Computed values

compound & space group & case & method & remark & result & observed \\
\hline
the reaction SiH4* → SiH3* + H* on Si-terminated tetragonal MoSi2(112) precovered with 12.1 O per nm² & - & 1.24 nm² cell & rev-vdW-DF2 & not checked against measurements; the surface itself rearranges; the layer has a lower arrangement that the search missed; may include a further rebuilding of the surface & reaction energy (each species adsorbed separately) -0.14 eV & - \\
Σ19 (331)[1-10] symmetric tilt grain boundary in fcc Rh & - & - & PBEsol + Landauer transport & the same calculation in r2SCAN missed its lab check & specific resistance 0.453 fΩ m²; mean electron reflection probability 50.7 %; Landauer conductance per area 1.120 ×10¹⁵ S/m² & - \\
pristine Ru(0001) & - & reaction Ru(chd)(CO)3 → Ru(chd)(CO)2* + CO* (Ru(chd)(CO)3 = tricarbonyl(1,3-cyclohexadiene)ruthenium) at a full inhibitor layer of trimethoxy(propyl)silane (bound by Si(nPr)(OMe)3 → SiC6H15O3* + ½ H2; 1.9 per nm²), less one molecule per cell,, 1.57 nm² cell & r2SCAN+rVV10 & an unconfirmed saddle & reacting Ru-C distance at the transition state (shorter of two) 2.03 Å; reacting Ru-C distance at the transition state (longer of two) 2.62 Å & - \\
interstitial B in a stack of amorphous HfO2 between TiN(001) electrodes with 5.2 more O per nm² & - & 2.4 Å from the electrode's outer plane at interface 1, 8.6×10¹³ per cm² & PBEsol & one site in one model; includes a wider rearrangement of the stack; not checked against measurements & formation energy at the electrode's Fermi level (against α-rhombohedral B) -2.04 eV & - \\
gaseous Rh(OMe)3 & - & name: trimethoxorhodium & ωB97X-D3(BJ) & - & zero-point energy 3.432 eV & - \\
the reaction cyclo[CH(SiI)CHCHCHCH]* → cyclo[CH(Si)CHCHCHCH]* + I* on Si-terminated NiSi2(111) & - & - & r2SCAN+rVV10//rev-vdW-DF2 & not checked against measurements & reaction energy (each species adsorbed separately) -0.06 eV & - \\
second transition state in the aqueous cleavage of the Si-O bond of Si(OH)3-OH by HF & - & 2 further explicit waters, etchant at 1 mol/L, associative path; at this point: 2 H transfers & ωB97M-V/SMD//B3LYP-D4 & - & Si-O Wiberg bond order (bond to the leaving group) 0.54; intrinsic atomic orbital charge on the central Si 1.92 e; intrinsic atomic orbital charge on the leaving O -0.89 e & - \\
baddeleyite-type hafnium oxide & - & He at an interstitial site, in the lowest form on its migration path & HSE06 & not checked against measurements & lowest principal value of the elastic dipole (positive if it expands the crystal) (charge 0) 1.7 eV; middle principal value of the elastic dipole (positive if it expands the crystal) (charge 0) 3.2 eV; highest principal value of the elastic dipole (positive if it expands the crystal) (charge 0) 4.8 eV & - \\
V_O with added H near the a-HfO2/a-InGa3Zn2O8 interface & - & 1.4 Å into the amorphous InGa3Zn2O8 from interface 1 & r2SCAN & one site in one model; a metastable level in HSE06; the glass itself may hold the carrier; the passivant doesn't stay bonded at the defect; includes a wider rearrangement of the stack; the same calculation in HSE06 missed its lab check & transition level above valence band of amorphous InGa3Zn2O8 (+2/+1) 1.45 eV & - \\
elementary step C2H6* → 2CH3* on the Mo(111) surface & - & - & r2SCAN+rVV10//rev-vdW-DF2 & not checked against measurements & reaction energy (each species adsorbed separately) -0.56 eV & - \\
dissociation of [Zn(C2H8N2)(H2O)4]²⁺ into [Zn(C2H8N2)(OH)(H2O)2]⁺, H2O and H⁺ in water & - & ligand, in any protonation state: ethylenediamine & LC-ωPBE-D3(BJ)/SMD//B3LYP-D4 with no outer waters and a literature proton hydration energy & the same calculation in ωB97M-V/SMD missed its lab check; the method's mean absolute error on like measurements is 4.1 log units & pKa at 25 °C 8.5 & - \\
clean p(2×2)-reconstructed Ge(100) surface with asymmetric (buckled) dimers after uptake of 12.5 Br atoms/nm² & - & reaction 1/2 Br2(g) → Br(surface), 1.28 nm² cell & rev-vdW-DF2//r2SCAN+rVV10 & r2SCAN+rVV10 missed its lab check on metals; a rebuilt layer, which a real surface needn't reach & mean reaction energy (from zero up to this coverage) -1.32 eV; mean reaction energy (from 9.4 per nm² up to this coverage) -1.08 eV & - \\
TiSi2 & Cmcm & off-center N on Si's site, the 4c Si site whose nearest neighbor is Si at 2.51 Å & r2SCAN + defect scattering theory & not checked against measurements; another form has nearly the same energy & residual resistivity in the dilute limit (averaged over directions) 103 μΩ cm per at.%; residual resistivity in the dilute limit (along a) 65.7 μΩ cm per at.%; residual resistivity in the dilute limit (along b) 182 μΩ cm per at.%; residual resistivity in the dilute limit (along c) 60.4 μΩ cm per at.% & - \\
Ir(C2H4)2(acac) on Ir(111) & - & acac: acetylacetonate & r2SCAN+rVV10//rev-vdW-DF2 & the same calculation in rev-vdW-DF2 missed its lab check & adsorption energy (negative if bound) -3.06 eV; formation energy (against Ir(s), CH4(g), H2O(g) and H2(g)) 8.57 eV & - \\
EtNH2 adsorbed on bare Si(100), with buckled dimers (p(2×2)) & - & coverage 0.85 per nm², intact & r2SCAN+rVV10 & this method missed its lab check & adsorption energy (negative if bound) -2.01 eV & - \\
pristine W(110) & - & full inhibitor layer of phenol (bound by phenol → C6H5O* + ½ H2), 1.48 nm² cell, 2.7 molecules per nm² & rev-vdW-DF2//r2SCAN+rVV10 & r2SCAN+rVV10 missed its lab check on layers' densities and losses & mean reaction energy per molecule -2.75 eV; reaction energy of putting back the most weakly held molecule -1.50 eV & - \\
3-atom magnesium nucleus on clean TiN(111) (Ti-terminated) & - & lowest heaped or upright form & PBEsol & the slab's magnetism may be an artefact; the heaped form may be barely stable, or a saddle & shortest Mg-Mg distance within the cluster 3.05 Å; shortest distance to a surface Ti atom 2.90 Å; net Hirshfeld spin moment on the cluster 0.2 μB; adhesion energy against the free cluster frozen in this shape (positive if bound) 4.29 eV & - \\
a-SiO2 slab with 4.1 surface OH per nm² & - & reaction O-H* + Hf(MeCp)2Me(OMe) → O-Hf(MeCp)2Me* + MeOH (Hf(MeCp)2Me(OMe) = methoxo(methyl)bis(methylcyclopentadienyl)hafnium) at a full inhibitor layer of trimethoxy(propyl)silane (bound by Si(nPr)(OMe)3 + H* → SiC5H13O2* + CH4O; 2.8 per nm²), 1.45 nm² cell, gas at 10 Pa & transition-state theory on r2SCAN+rVV10 & not checked against measurements; from a constrained structure, not a true saddle; one patch of a glass that a learned potential made; the final products' energy is unknown; the slab has a lower form; with estimated vibrations & log10 of the net rate per site in s⁻¹, ignoring competing reactions (150 °C) -47.2; log10 of the net rate per site in s⁻¹, ignoring competing reactions (250 °C) -39.1; log10 of the net rate per site in s⁻¹, ignoring competing reactions (350 °C) -33.6 & - \\
He + Zr system (two neutral atoms in free space) & - & lowest electronic state found, classical scattering by the repulsive part of the potential, by centre-of-mass energy & scalar-relativistic MP2 & not checked against measurements & momentum-transfer cross section (at 100 eV) 1.64 Å²; momentum-transfer cross section (at 300 eV) 0.814 Å²; momentum-transfer cross section (at 1000 eV) 0.314 Å²; momentum-transfer cross section (at 3000 eV) 0.108 Å² & - \\
Pca21-phase ZrO2 doped with 6.25% Y and 3.12% Ge (cation-site basis) and containing 1.56% compensating O vacancies (O-site basis) & - & stress-free, one quasi-random Zr29Y2GeO63 cell, uniform polarization reversal with oxygen crossing the cation planes, through Pbcm & r2SCAN+rVV10 & this method missed its lab check; real films switch at far lower fields & intrinsic coercive field from the path's steepest slope (forward) 17.8 MV/cm; intrinsic coercive field from the path's steepest slope (backward) 15.6 MV/cm & - \\
ZB gallium arsenide & - & Li substitutional on Ga & DD-RSH-CAM & spin-orbit coupling matters here, and is left out; may be too deep & transition level above valence band (-1/-2) 0.50 eV; transition level below conduction band (-1/-2) 1.08 eV & GaAs (F-43m): defect level above the valence band = 0.05 eV (for Li, acceptor, second of two levels) \\
Pt(111) surface carrying 5.0 adsorbed chlorine atoms per nm², with no termination before adsorption & - & reaction 1/2 Cl2(g) → Cl(surface), 0.80 nm² cell & r2SCAN+rVV10 & this method missed its lab check; r2SCAN+rVV10's magnetism here may be an artefact & mean reaction energy (from zero up to this coverage) -1.59 eV; mean reaction energy (from 3.7 per nm² up to this coverage) -1.53 eV & - \\
bare CoSi2(111), ending in a Si-Co-Si trilayer & - & O atom (bonded to N, and to Si of the surface) of intact adsorbed N2O, coverage 0.91 per nm² & RPBE ΔSCF on r2SCAN+rVV10 geometries & its lab check passed, but had no case like this; at best metastable, as a reacted form is lower & core-level O 1s binding energy (from the Fermi level, calibrated to one measured line) 531.38 eV & - \\
Rh atom inserted into amorphous SiO2 & - & charge +3, Fermi level at mid-gap, mean over cells' lowest sites & r2SCAN & not checked against measurements; a learned potential made the glass & solution energy (against bulk Rh) 10.42 eV; solution energy (against a free Rh atom) 5.01 eV & - \\